Relaxed structures from a DFT study of C on As's site next to S on As's site in GaAs (F-43m)

They can include metastable forms and reference structures, such as a clean host or a free molecule. Learned potentials proposed many of the starting structures, and made any amorphous part.

A periodic cell (As126CGa128S), relaxed in HSE06:
256
Lattice="-11.3671 11.3671 11.3671 11.3671 -11.3671 11.3671 11.3671 11.3671 -11.3671" pbc="T T T"
Ga 11.37 8.527 -8.525
Ga 8.526 11.37 -8.525
As 12.79 7.105 -7.104
As 9.936 9.936 -7.104
As 7.105 12.791 -7.104
Ga 11.371 5.684 -5.681
Ga 8.512 8.513 -5.677
Ga 5.684 11.372 -5.681
Ga 11.363 11.363 -5.68
As 12.791 4.271 -4.252
As 9.944 7.101 -4.262
As 7.101 9.944 -4.262
As 4.271 12.792 -4.252
Ga 8.506 5.683 -2.858
Ga 5.683 8.506 -2.858
Ga 11.366 2.843 -2.842
Ga 17.053 2.844 -2.842
Ga 14.207 5.702 -2.823
Ga 11.365 8.528 -2.833
Ga 2.843 11.366 -2.842
Ga 8.528 11.366 -2.833
Ga 5.702 14.208 -2.823
Ga 2.843 17.053 -2.842
As 12.786 1.42 -1.42
As 4.252 4.253 -1.426
As 9.933 4.264 -1.433
As 15.63 4.266 -1.418
As 7.098 7.099 -1.425
As 12.791 7.133 -1.392
As 4.264 9.933 -1.433
As 9.948 9.949 -1.413
As 1.42 12.787 -1.42
As 7.132 12.791 -1.392
As 4.266 15.63 -1.418
Ga 2.83 2.831 -0.003
Ga 8.506 2.841 -0.017
Ga 14.207 2.845 0
Ga 5.678 5.678 -0.004
Ga 11.359 5.69 -0.004
Ga 2.841 8.507 -0.017
Ga 8.524 8.524 -0.001
Ga 5.69 11.359 -0.004
Ga 11.361 11.362 0.031
Ga 2.845 14.207 0
As 1.421 -1.42 1.418
As 12.789 -1.424 1.424
As -1.42 1.422 1.418
As 4.261 1.419 1.42
As 9.936 1.422 1.411
As 15.637 1.422 1.412
As 1.419 4.262 1.42
As 7.102 4.263 1.419
As 12.782 4.266 1.418
As 4.263 7.102 1.419
As 9.946 7.11 1.422
As 1.421 9.936 1.411
As 7.109 9.947 1.422
As -1.424 12.789 1.424
As 4.265 12.783 1.418
As 1.421 15.637 1.412
Ga 17.05 -2.828 2.837
Ga 2.844 -0.005 2.843
Ga 8.529 -0.007 2.84
Ga 14.21 0.006 2.837
Ga -0.005 2.845 2.843
Ga 5.683 2.84 2.841
Ga 11.361 2.844 2.836
Ga 17.05 2.845 2.841
Ga 2.84 5.684 2.841
Ga 8.526 5.689 2.841
Ga 14.198 5.691 2.849
Ga -0.008 8.53 2.84
Ga 5.689 8.526 2.841
Ga 11.362 8.55 2.837
Ga 2.843 11.361 2.836
Ga 8.55 11.363 2.837
Ga 0.006 14.21 2.837
Ga 5.691 14.199 2.849
Ga -2.829 17.05 2.837
Ga 2.845 17.05 2.841
As 4.271 -1.43 4.262
As 9.954 -1.433 4.263
As 15.629 -1.416 4.262
As 1.419 1.419 4.263
As 7.107 1.416 4.262
As 12.785 1.423 4.263
As -1.43 4.271 4.262
As 4.27 4.27 4.264
As 9.945 4.264 4.262
As 15.628 4.265 4.264
As 1.416 7.107 4.262
As 7.131 7.131 4.267
As 12.786 7.12 4.263
As 4.264 9.946 4.262
As -1.433 9.954 4.263
As 10.017 10.017 4.272
As 1.423 12.786 4.263
As 7.119 12.786 4.263
As -1.417 15.629 4.262
As 4.264 15.628 4.264
Ga 5.686 -5.683 5.688
Ga 2.843 -2.84 5.688
Ga 8.524 -2.848 5.685
Ga 14.201 -2.837 5.675
Ga 5.683 -0.001 5.685
Ga 11.361 0.001 5.686
Ga -2.84 2.844 5.688
Ga 2.844 2.845 5.684
Ga 8.525 2.842 5.683
Ga 14.21 2.844 5.689
Ga -5.683 5.687 5.688
Ga -0.002 5.683 5.685
Ga 5.699 5.7 5.681
Ga 11.373 5.691 5.677
Ga -2.849 8.524 5.685
Ga 2.842 8.526 5.683
Ga 8.574 8.575 5.675
Ga 0 11.362 5.686
Ga 5.69 11.373 5.677
Ga -2.838 14.201 5.675
Ga 2.843 14.211 5.689
As 4.264 -4.256 7.113
As 9.946 -4.269 7.103
As 15.609 -4.29 7.078
As 1.42 -1.42 7.109
As 7.101 -1.422 7.109
As 12.785 -1.422 7.105
As -1.42 1.421 7.109
As 4.261 1.42 7.106
As 9.935 1.418 7.114
As -4.256 4.265 7.113
As 1.42 4.261 7.106
As 7.106 4.265 7.105
As 12.784 4.264 7.107
As -1.423 7.102 7.109
As 4.265 7.106 7.105
As 9.953 7.114 7.097
As -4.269 9.946 7.103
As 1.418 9.936 7.114
As 7.114 9.954 7.097
As -1.422 12.786 7.105
As 4.263 12.785 7.107
As -4.29 15.609 7.078
Ga 8.52 -5.683 8.527
Ga 14.2 -5.739 8.485
Ga 5.676 -2.829 8.543
Ga 11.363 -2.848 8.523
Ga 2.835 0.008 8.537
Ga 8.508 0 8.542
Ga 0.008 2.835 8.537
Ga 5.682 2.843 8.527
Ga 11.362 2.842 8.528
Ga -2.83 5.677 8.543
Ga 2.842 5.683 8.527
Ga 8.531 5.691 8.517
Ga -5.684 8.52 8.527
Ga 0 8.509 8.542
Ga 5.691 8.531 8.517
Ga 11.376 8.571 8.477
Ga -2.849 11.364 8.523
Ga 2.841 11.363 8.528
Ga 8.571 11.376 8.477
Ga -5.74 14.201 8.485
As 9.951 -7.107 9.935
As 12.791 -4.291 9.917
As 9.942 -1.424 9.949
As 4.26 4.26 9.948
As 7.109 7.109 9.94
As 12.784 7.13 9.919
As -1.424 9.942 9.949
As -7.108 9.952 9.935
As 9.953 9.954 9.934
As -4.291 12.791 9.917
As 7.129 12.785 9.919
As 7.1 -4.259 9.951
As 4.253 -1.402 9.971
As 1.419 1.42 9.967
As 7.075 1.419 9.975
As -1.403 4.254 9.97
As 9.937 4.265 9.951
As -4.259 7.101 9.951
As 1.418 7.075 9.975
As 4.265 9.938 9.951
Ga 11.372 5.697 11.35
Ga 5.697 11.372 11.35
Ga 8.527 -8.525 11.359
Ga 5.676 -5.675 11.374
Ga 11.364 -5.687 11.361
Ga 2.829 -2.79 11.422
Ga 8.514 -2.836 11.374
Ga 5.637 0.023 11.431
Ga 11.365 -0.003 11.367
Ga -2.791 2.83 11.422
Ga 2.847 2.848 11.386
Ga 8.514 2.838 11.374
Ga 0.022 5.637 11.431
Ga -5.675 5.677 11.374
Ga 5.685 5.686 11.351
Ga -8.525 8.527 11.359
Ga -2.836 8.515 11.374
Ga 2.837 8.515 11.374
Ga 8.532 8.532 11.356
Ga -5.688 11.364 11.361
Ga -0.003 11.365 11.367
As 7.103 -7.102 12.784
As 4.252 -4.253 12.797
As 9.941 -4.261 12.785
As 7.089 -1.413 12.8
As -4.254 4.253 12.797
As 7.091 4.277 12.799
As -7.102 7.104 12.784
As -1.413 7.089 12.8
As 4.276 7.092 12.799
As 9.95 7.11 12.781
As -4.261 9.942 12.785
As 7.109 9.95 12.781
As 1.432 -1.346 12.865
As -1.347 1.433 12.865
As 4.171 1.423 12.882
As 1.422 4.172 12.882
Ga 8.509 -5.669 14.21
Ga 5.631 -2.798 14.221
Ga 8.506 0.015 14.211
Ga 5.664 2.845 14.195
Ga -2.798 5.632 14.221
Ga 2.845 5.665 14.195
Ga -5.669 8.509 14.21
Ga 0.015 8.507 14.211
Ga 2.597 0.225 14.457
Ga 0.225 2.598 14.457
As 7.077 -4.238 15.627
As 4.184 -1.355 15.616
C 1.419 1.42 15.631
As 7.071 1.434 15.645
As -1.356 4.184 15.616
S 4.225 4.226 15.617
As -4.239 7.078 15.627
As 1.434 7.072 15.645
As 7.085 7.085 15.611
Ga 0.224 0.225 16.818
Ga 2.533 2.534 16.893
Ga 5.662 5.662 17.028
Ga 2.843 -2.822 17.058
Ga 5.652 -0.023 17.051
Ga -2.823 2.844 17.058
Ga -0.024 5.652 17.051
As 1.403 -1.353 18.396
As -1.354 1.404 18.396
As 4.2 1.432 18.393
As 1.432 4.201 18.393
As 4.26 -4.26 18.47
As -4.261 4.261 18.47
Ga 2.833 -0.009 19.863
Ga -0.01 2.833 19.863
As 1.419 1.42 21.296
Ga 0.004 0.005 22.726

A periodic cell (As126CGa128S), relaxed in DD-r2SCAN (8.6% exact exchange):
256
Lattice="-11.3151 11.3151 11.3151 11.3151 -11.3151 11.3151 11.3151 11.3151 -11.3151" pbc="T T T"
Ga 11.317 8.488 -8.487
Ga 8.487 11.318 -8.487
As 12.732 7.073 -7.072
As 9.89 9.891 -7.072
As 7.072 12.732 -7.072
Ga 11.319 5.658 -5.656
Ga 8.473 8.474 -5.652
Ga 5.658 11.32 -5.656
Ga 11.31 11.311 -5.654
As 12.732 4.251 -4.234
As 9.898 7.069 -4.243
As 7.068 9.899 -4.243
As 4.251 12.733 -4.234
Ga 11.314 2.83 -2.83
Ga 16.975 2.831 -2.829
Ga 8.467 5.657 -2.844
Ga 14.142 5.676 -2.811
Ga 5.656 8.468 -2.844
Ga 11.313 8.489 -2.82
Ga 2.83 11.314 -2.83
Ga 8.488 11.314 -2.82
Ga 5.675 14.143 -2.811
Ga 2.83 16.975 -2.829
As 12.728 1.413 -1.414
As 4.233 4.234 -1.419
As 9.888 4.244 -1.427
As 15.558 4.246 -1.412
As 7.066 7.066 -1.419
As 12.732 7.1 -1.387
As 4.244 9.888 -1.427
As 9.902 9.903 -1.408
As 1.413 12.728 -1.414
As 7.099 12.733 -1.387
As 4.246 15.559 -1.412
Ga 2.817 2.818 -0.003
Ga 8.467 2.828 -0.017
Ga 14.142 2.832 0
Ga 5.651 5.652 -0.005
Ga 11.307 5.664 -0.004
Ga 2.827 8.468 -0.017
Ga 8.485 8.485 -0.002
Ga 5.664 11.307 -0.004
Ga 11.309 11.31 0.03
Ga 2.832 14.142 0
As 1.415 -1.413 1.411
As 12.73 -1.417 1.417
As 4.242 1.412 1.413
As 9.89 1.415 1.404
As 15.565 1.415 1.405
As 1.412 4.242 1.413
As 7.069 4.244 1.412
As 12.724 4.246 1.411
As 4.243 7.069 1.412
As 9.9 7.077 1.415
As 1.415 9.891 1.404
As 7.076 9.901 1.415
As -1.418 12.73 1.417
As 4.246 12.724 1.411
As 1.415 15.566 1.405
Ga 16.972 -2.815 2.823
Ga 2.831 -0.005 2.83
Ga 8.49 -0.007 2.826
Ga 14.144 0.006 2.824
Ga -0.005 2.832 2.83
Ga 5.657 2.827 2.828
Ga 11.308 2.831 2.823
Ga 16.971 2.832 2.827
Ga 2.827 5.658 2.828
Ga 8.487 5.663 2.827
Ga 14.133 5.665 2.835
Ga -0.008 8.49 2.826
Ga 5.663 8.487 2.827
Ga 11.31 8.51 2.824
Ga 2.83 11.309 2.823
Ga 8.51 11.311 2.824
Ga 0.005 14.145 2.824
Ga 5.664 14.134 2.835
Ga -2.816 16.972 2.823
Ga 2.832 16.972 2.828
As 4.251 -1.423 4.242
As 9.908 -1.426 4.243
As 15.557 -1.41 4.242
As 1.412 1.413 4.243
As 7.074 1.41 4.242
As 12.727 1.417 4.243
As 9.899 4.245 4.242
As 15.556 4.245 4.244
As -1.424 4.251 4.242
As 4.25 4.251 4.244
As 1.409 7.075 4.242
As 7.098 7.099 4.246
As 12.727 7.086 4.243
As -1.426 9.909 4.243
As 4.244 9.9 4.242
As 1.416 12.727 4.243
As 7.086 12.727 4.243
As -1.41 15.557 4.242
As 4.245 15.557 4.244
As 9.97 9.971 4.252
Ga 14.136 -2.824 5.648
Ga 8.535 8.535 5.648
Ga -2.825 14.136 5.648
Ga 5.66 -5.657 5.662
Ga 2.83 -2.827 5.662
Ga 8.484 -2.835 5.659
Ga 5.657 -0.002 5.658
Ga 11.309 0.001 5.659
Ga -2.828 2.831 5.662
Ga 2.831 2.832 5.657
Ga 8.486 2.829 5.656
Ga 14.145 2.831 5.662
Ga -5.657 5.66 5.662
Ga -0.002 5.657 5.658
Ga 5.673 5.673 5.654
Ga 11.32 5.664 5.651
Ga -2.836 8.485 5.659
Ga 2.828 8.487 5.656
Ga 0 11.31 5.659
Ga 5.664 11.321 5.651
Ga 2.83 14.146 5.663
As 15.537 -4.269 7.046
As -4.27 15.537 7.046
As 4.244 -4.237 7.08
As 9.9 -4.249 7.07
As 1.414 -1.414 7.076
As 7.068 -1.416 7.076
As 12.726 -1.415 7.072
As -1.414 1.414 7.076
As 4.241 1.414 7.073
As 9.89 1.412 7.081
As -4.237 4.245 7.08
As 1.413 4.242 7.073
As 7.073 4.245 7.072
As 12.725 4.244 7.074
As -1.416 7.069 7.076
As 4.245 7.074 7.072
As 9.907 7.082 7.064
As -4.25 9.901 7.07
As 1.411 9.89 7.081
As 7.081 9.908 7.064
As -1.416 12.727 7.072
As 4.244 12.726 7.074
Ga 14.135 -5.712 8.446
Ga 11.324 8.532 8.438
Ga 8.531 11.324 8.438
Ga -5.713 14.135 8.446
Ga 8.481 -5.658 8.487
Ga 5.65 -2.817 8.503
Ga 11.311 -2.835 8.484
Ga 2.822 0.008 8.497
Ga 8.469 0 8.503
Ga 0.008 2.823 8.497
Ga 5.656 2.83 8.487
Ga 11.31 2.828 8.489
Ga -2.817 5.651 8.503
Ga 2.829 5.657 8.487
Ga 8.492 5.665 8.478
Ga -5.658 8.481 8.487
Ga 0 8.47 8.502
Ga 5.664 8.492 8.478
Ga -2.836 11.312 8.484
Ga 2.828 11.311 8.489
As 9.906 -7.075 9.889
As 12.732 -4.271 9.872
As 7.067 -4.24 9.905
As 4.234 -1.397 9.924
As 9.896 -1.417 9.903
As 1.413 1.413 9.92
As 7.042 1.412 9.928
As -1.397 4.235 9.924
As 4.24 4.241 9.901
As 9.892 4.246 9.905
As 1.412 7.043 9.928
As -4.24 7.068 9.905
As 7.076 7.077 9.895
As 12.726 7.097 9.873
As -7.075 9.906 9.889
As -1.418 9.897 9.903
As 4.245 9.892 9.905
As 9.907 9.908 9.888
As -4.272 12.732 9.871
As 7.096 12.726 9.873
Ga 8.488 -8.486 11.307
Ga 11.312 -5.661 11.309
Ga 5.65 -5.649 11.321
Ga 8.475 -2.823 11.321
Ga 11.313 -0.003 11.314
Ga 2.834 2.834 11.332
Ga 8.475 2.824 11.321
Ga -5.649 5.651 11.321
Ga 5.659 5.659 11.299
Ga 11.319 5.671 11.298
Ga -8.486 8.489 11.307
Ga -2.824 8.476 11.321
Ga 2.824 8.476 11.321
Ga 8.493 8.493 11.304
Ga -5.662 11.312 11.309
Ga -0.004 11.313 11.314
Ga 5.67 11.32 11.298
Ga 2.816 -2.778 11.368
Ga 5.612 0.021 11.377
Ga -2.779 2.817 11.368
Ga 0.021 5.612 11.377
As 9.901 -9.9 12.726
As 7.071 -7.069 12.725
As 4.233 -4.234 12.737
As 9.896 -4.241 12.726
As 7.056 -1.407 12.741
As -4.235 4.234 12.737
As 7.058 4.257 12.74
As -7.07 7.071 12.725
As -1.408 7.057 12.741
As 4.256 7.059 12.74
As 9.904 7.077 12.722
As -4.242 9.896 12.726
As 7.076 9.904 12.722
As 1.425 -1.341 12.804
As -1.342 1.426 12.804
As 4.153 1.416 12.821
As 1.416 4.154 12.821
Ga 8.47 -5.643 14.144
Ga 8.468 0.014 14.145
Ga 5.641 2.829 14.129
Ga 2.829 5.641 14.129
Ga -5.644 8.47 14.144
Ga 0.014 8.468 14.145
Ga 5.606 -2.786 14.156
Ga -2.786 5.607 14.156
Ga 2.588 0.222 14.388
Ga 0.221 2.588 14.388
As 4.166 -1.35 15.544
As -1.351 4.167 15.545
S 4.203 4.204 15.546
As 7.052 7.052 15.54
As 7.045 -4.219 15.555
C 1.413 1.414 15.558
As 7.04 1.427 15.573
As -4.22 7.046 15.555
As 1.426 7.041 15.573
Ga 0.222 0.222 16.743
Ga 2.528 2.528 16.811
Ga 2.83 -2.81 16.979
Ga 5.626 -0.023 16.973
Ga -2.81 2.831 16.979
Ga -0.023 5.627 16.973
Ga 5.637 5.638 16.953
As 1.397 -1.348 18.313
As -1.349 1.398 18.313
As 4.181 1.427 18.308
As 1.426 4.182 18.309
As 4.24 -4.241 18.385
As -4.242 4.241 18.385
Ga 2.821 -0.008 19.772
Ga -0.009 2.821 19.772
As 1.413 1.414 21.199
Ga 0.004 0.005 22.622

A periodic cell (As126CGa128S), relaxed in r2SCAN:
256
Lattice="-11.3357 11.3357 11.3357 11.3357 -11.3357 11.3357 11.3357 11.3357 -11.3357" pbc="T T T"
Ga 11.338 8.503 -8.502
Ga 8.502 11.338 -8.502
As 12.755 7.086 -7.084
As 9.908 9.909 -7.084
As 7.085 12.755 -7.084
Ga 11.34 5.668 -5.666
Ga 8.488 8.489 -5.662
Ga 5.668 11.341 -5.666
Ga 11.331 11.331 -5.664
As 9.916 7.082 -4.251
As 7.081 9.917 -4.251
As 12.756 4.259 -4.241
As 4.259 12.756 -4.241
Ga 11.334 2.836 -2.835
Ga 17.006 2.836 -2.835
Ga 8.483 5.668 -2.85
Ga 14.168 5.686 -2.816
Ga 5.667 8.483 -2.85
Ga 11.334 8.504 -2.825
Ga 2.835 11.335 -2.835
Ga 8.504 11.335 -2.825
Ga 5.685 14.169 -2.816
Ga 2.835 17.006 -2.835
As 12.751 1.416 -1.416
As 4.241 4.241 -1.422
As 9.906 4.252 -1.429
As 15.586 4.254 -1.414
As 7.079 7.079 -1.421
As 12.755 7.113 -1.389
As 4.252 9.906 -1.429
As 9.92 9.921 -1.41
As 1.416 12.751 -1.416
As 7.112 12.756 -1.389
As 4.253 15.587 -1.414
Ga 2.822 2.823 -0.003
Ga 8.483 2.833 -0.017
Ga 14.167 2.838 0
Ga 5.661 5.662 -0.004
Ga 11.327 5.675 -0.004
Ga 2.833 8.483 -0.017
Ga 8.5 8.501 -0.001
Ga 5.674 11.328 -0.004
Ga 11.33 11.33 0.03
Ga 2.837 14.168 0
As 1.417 -1.416 1.414
As 12.753 -1.419 1.419
As 4.249 1.415 1.416
As 9.908 1.418 1.407
As 15.593 1.418 1.408
As 1.414 4.25 1.416
As 7.082 4.251 1.415
As 12.747 4.254 1.414
As 4.251 7.082 1.415
As 9.919 7.09 1.418
As 1.417 9.909 1.407
As 7.089 9.919 1.418
As 4.253 12.747 1.414
As -1.42 12.754 1.419
As 1.417 15.594 1.408
Ga 17.002 -2.821 2.828
Ga 2.836 -0.005 2.835
Ga 8.505 -0.007 2.831
Ga 14.17 0.006 2.829
Ga -0.005 2.837 2.835
Ga 5.667 2.832 2.833
Ga 11.329 2.836 2.828
Ga 17.002 2.837 2.833
Ga 2.832 5.668 2.833
Ga 8.502 5.674 2.832
Ga 14.159 5.675 2.84
Ga -0.008 8.506 2.831
Ga 5.673 8.503 2.832
Ga 11.33 8.526 2.829
Ga 2.835 11.33 2.828
Ga 8.525 11.331 2.829
Ga 0.005 14.171 2.829
Ga 5.675 14.16 2.84
Ga -2.821 17.003 2.828
Ga 2.837 17.003 2.833
As 4.259 -1.426 4.25
As 7.087 1.413 4.25
As -1.426 4.259 4.25
As 1.412 7.088 4.25
As 9.926 -1.428 4.251
As 15.585 -1.412 4.25
As 1.415 1.415 4.251
As 12.75 1.419 4.251
As 4.258 4.259 4.252
As 9.917 4.252 4.25
As 15.585 4.253 4.252
As 7.111 7.112 4.254
As 12.75 7.099 4.251
As -1.429 9.927 4.251
As 4.252 9.918 4.25
As 9.989 9.99 4.26
As 1.419 12.75 4.251
As 7.099 12.751 4.251
As -1.413 15.586 4.25
As 4.252 15.585 4.252
Ga 5.67 -5.667 5.672
Ga 2.835 -2.832 5.672
Ga 8.5 -2.84 5.669
Ga 14.161 -2.829 5.659
Ga 5.667 -0.002 5.669
Ga 11.33 0.001 5.669
Ga -2.833 2.836 5.672
Ga 2.836 2.837 5.668
Ga 8.501 2.834 5.667
Ga 14.171 2.836 5.673
Ga -5.668 5.671 5.672
Ga -0.002 5.668 5.669
Ga 5.683 5.684 5.665
Ga 11.341 5.675 5.661
Ga -2.841 8.5 5.669
Ga 2.833 8.502 5.667
Ga 8.55 8.551 5.658
Ga 0 11.331 5.669
Ga 5.674 11.342 5.661
Ga -2.83 14.162 5.659
Ga 2.835 14.172 5.673
As 9.918 -4.257 7.083
As 15.565 -4.277 7.059
As 4.252 -4.244 7.093
As 1.416 -1.416 7.089
As 7.081 -1.418 7.089
As 12.75 -1.418 7.085
As -1.417 1.417 7.089
As 4.249 1.416 7.086
As 9.908 1.414 7.094
As 1.415 4.25 7.086
As -4.245 4.253 7.093
As 7.086 4.253 7.085
As 12.749 4.252 7.087
As -1.419 7.082 7.089
As 4.252 7.087 7.084
As 9.925 7.095 7.077
As -4.257 9.919 7.083
As 1.414 9.909 7.094
As 7.094 9.926 7.077
As 4.251 12.749 7.087
As -1.418 12.75 7.085
As -4.277 15.565 7.059
Ga 8.496 -5.668 8.503
Ga 14.16 -5.723 8.462
Ga 5.661 -2.822 8.518
Ga 11.332 -2.841 8.499
Ga 2.827 0.008 8.512
Ga 8.485 0 8.518
Ga 0.008 2.828 8.512
Ga 5.667 2.835 8.502
Ga 11.33 2.834 8.504
Ga -2.822 5.661 8.518
Ga 2.834 5.667 8.502
Ga 8.507 5.675 8.493
Ga -5.669 8.497 8.503
Ga -0.001 8.486 8.518
Ga 5.674 8.508 8.493
Ga 11.344 8.547 8.454
Ga -2.841 11.332 8.499
Ga 2.833 11.331 8.504
Ga 8.547 11.345 8.454
Ga -5.724 14.161 8.462
As 9.924 -7.088 9.907
As 12.755 -4.279 9.89
As 7.08 -4.247 9.923
As 4.242 -1.399 9.942
As 9.914 -1.42 9.921
As 1.415 1.416 9.938
As 7.055 1.415 9.946
As -1.4 4.242 9.942
As 4.248 4.248 9.919
As 9.91 4.254 9.923
As -4.248 7.081 9.923
As 1.414 7.056 9.946
As 7.089 7.089 9.913
As 12.749 7.11 9.891
As -7.088 9.925 9.907
As -1.42 9.915 9.921
As 4.253 9.91 9.923
As 9.925 9.926 9.906
As 7.109 12.75 9.891
As -4.28 12.755 9.89
Ga 8.504 -8.501 11.327
Ga 5.66 -5.659 11.342
Ga 11.332 -5.672 11.33
Ga 8.491 -2.828 11.341
Ga 11.333 -0.003 11.335
Ga 8.491 2.829 11.342
Ga -5.66 5.661 11.342
Ga 5.669 5.67 11.319
Ga 11.34 5.681 11.318
Ga -8.502 8.504 11.327
Ga -2.829 8.492 11.341
Ga 2.829 8.491 11.342
Ga 8.508 8.509 11.324
Ga -5.672 11.333 11.33
Ga -0.004 11.334 11.335
Ga 5.681 11.341 11.318
Ga 2.822 -2.783 11.389
Ga 5.622 0.021 11.397
Ga -2.784 2.822 11.389
Ga 2.839 2.84 11.353
Ga 0.021 5.623 11.397
As 9.919 -9.918 12.749
As 7.084 -7.082 12.748
As 9.914 -4.249 12.75
As -7.083 7.084 12.748
As 9.922 7.09 12.745
As -4.25 9.915 12.75
As 7.089 9.922 12.745
As 4.241 -4.242 12.761
As 7.069 -1.41 12.764
As 1.428 -1.344 12.828
As -1.344 1.428 12.828
As 4.16 1.418 12.844
As -4.242 4.241 12.761
As 1.417 4.161 12.844
As 7.071 4.264 12.763
As -1.41 7.07 12.764
As 4.264 7.072 12.763
Ga 8.485 -5.653 14.17
Ga 5.616 -2.791 14.181
Ga 8.483 0.014 14.171
Ga 5.65 2.834 14.154
Ga -2.791 5.617 14.181
Ga 2.833 5.651 14.154
Ga -5.654 8.486 14.17
Ga 0.014 8.484 14.171
Ga 2.592 0.223 14.414
Ga 0.222 2.593 14.414
As 7.058 -4.227 15.583
As 4.173 -1.352 15.573
C 1.416 1.416 15.585
As 7.053 1.429 15.602
As -1.353 4.174 15.573
S 4.209 4.21 15.575
As -4.228 7.058 15.583
As 1.429 7.053 15.602
As 7.064 7.065 15.568
Ga 0.223 0.224 16.774
Ga 2.534 2.535 16.839
Ga 2.835 -2.815 17.01
Ga 5.636 -0.023 17.004
Ga -2.815 2.836 17.01
Ga -0.023 5.636 17.004
Ga 5.647 5.648 16.985
As 1.4 -1.35 18.346
As -1.351 1.4 18.346
As 4.189 1.43 18.341
As 1.429 4.189 18.341
As 4.248 -4.249 18.419
As -4.249 4.249 18.419
Ga 2.826 -0.008 19.807
Ga -0.009 2.826 19.807
As 1.416 1.416 21.237
Ga 0.004 0.005 22.663
